First-principles data

r²SCAN gives ZnLuPO (R-3m, No. 166) (lattice parameters set to LaZnPO values) a mean NN distance of 2.297 Å and a ⟨dNN⟩ (Lu site, 4-fold coordination) of 2.335 Å. r²SCAN gives γ′-AlPt3 (biaxially strained by -3.6% in the (001) plane, cell otherwise fixed) a mean NN distance of 2.651 Å, a shortest center-to-vertex distance in the Pt coordination polyhedron of 2.651 Å and a longest Pt–X distance (X = first-shell neighbor) of 2.701 Å. r²SCAN gives RbKPdBr4 (Pmmm) (+2.25% shear strain between [001] and [100]) a mean NN distance of 2.741 Å, a shortest center-to-vertex distance in the Rb coordination polyhedron of 3.488 Å and a longest Rb–X distance (X = first-shell neighbor) of 3.536 Å. r²SCAN gives Al3NiW2 (R-3m, No. 166) (lattice parameters set to Ta2NiAl3 values) a mean NN distance of 2.571 Å and a ⟨dNN⟩ (W site, 16-fold coordination) of 2.958 Å. r²SCAN gives wurtzite BeO (P63mc) (+2% biaxial strain in the (10-10) plane, other dimensions held) a mean NN distance of 1.655 Å, a shortest center-to-vertex distance in the Be coordination polyhedron of 1.655 Å and a longest Be–X distance (X = first-shell neighbor) of 1.685 Å. r²SCAN gives ZnAg2Cu2 (I4/mmm, No. 139) (lattice parameters set to Pd2Ag2Zn values) a mean NN distance of 2.660 Å and a ⟨dNN⟩ (Cu site, 13-fold coordination) of 2.787 Å. r²SCAN predicts that ZnCsAs (P-6m2, No. 187) (lattice parameters set to CsZnP values) has a mean NN distance of 2.828 Å and a ⟨dNN⟩ (As site, 3-fold coordination) of 2.364 Å. HSE predicts that Al4SiC4 (P63mc) (+1.5% biaxial strain in the (0001) plane, other dimensions held) has a mean NN distance of 1.947 Å, a shortest center-to-vertex distance in the C coordination polyhedron of 1.862 Å and a longest C–X distance (X = first-shell neighbor) of 2.168 Å. r²SCAN gives KCsO2Cl (Cm, No. 8) (lattice parameters set to CsRbO2Cl values) a mean NN distance of 2.387 Å and a ⟨dNN⟩ (K site, 7-fold coordination) of 3.054 Å. r²SCAN predicts that CuAuPd (I4mm, No. 107) (lattice parameters set to PdAuAg values) has a mean NN distance of 2.757 Å and a ⟨dNN⟩ (Cu site, 12-fold coordination) of 2.803 Å. r²SCAN predicts that TlCsO2 (R-3m, No. 166) (biaxially strained by -2.25% in the (0001) plane, cell otherwise fixed) has a mean NN distance of 2.481 Å, a shortest center-to-vertex distance in the Tl coordination polyhedron of 2.320 Å and a longest Tl–X distance (X = first-shell neighbor) of 2.320 Å. r²SCAN predicts that trigonal AgC2N3 (under +4.5% shear between [0001] and [11-20]) has a mean NN distance of 1.334 Å, a shortest center-to-vertex distance in the Ag coordination polyhedron of 2.048 Å and a longest Ag–X distance (X = first-shell neighbor) of 2.059 Å.